{"compound": "monoclinic potassium trifluorostannate(II)", "space_group": "#11", "system": "sodium substituting for potassium, 1/6 substitution", "method": "AK13", "calculated maximum gap around the Fermi energy [eV]": 4.597, "calculated energy gap between occupied and unoccupied states [eV]": 4.597}
{"compound": "trigonal Ni₃Cu₅In₄", "space_group": "#164", "method": "HSE06", "remark": "doubtful: it includes the strain energy of another functional's geometry", "enthalpy of formation [eV/atom]": -0.06}
{"compound": "tetragonal ScRhAu₂", "space_group": "#119", "method": "GGA-PBEsol", "Debye temperature from elastic constants [K]": 285.4}
{"compound": "In4GaNAs4", "space_group": "I-4", "system": "(100) surface, 4.5 Å film", "method": "LDA", "electron affinity (EA) [eV]": 4.56}
{"compound": "tetragonal La₂Pd₂Sn", "space_group": "#127", "method": "r²SCAN", "N(E) within ~0.2 eV of E_F [states/eV per atom]": 0.599}
{"compound": "tetragonal Hf₂ZrNi", "space_group": "#123", "system": "(110)-oriented surface, 6.7 Å thick film", "method": "HSE06", "remark": "doubtful: it includes the strain energy of another functional's geometry", "surface energy γ [J/m²]": 1.71}
{"compound": "orthorhombic Ba₄SbAsH₂", "space_group": "#74", "method": "GGA-PBEsol", "hole conductivity effective mass (directional harmonic mean) [mₑ]": 0.302, "formation energy referenced to the P4/nmm phases of Ba₂SbH and Ba₂AsH [meV per atom]": 8.435}
{"compound": "rhombohedral RaB₂PbO₆", "space_group": "#148", "system": "silicon substituting for boron, 1/8 substitution", "method": "DD-PBE0", "calculated maximum gap around the Fermi energy [eV]": 2.218, "calculated energy gap between occupied and unoccupied states [eV]": 2.014, "total spin magnetic moment of the cell [Bohr magnetons]": 1, "largest on-site spin moment [Bohr magnetons]": 0.194}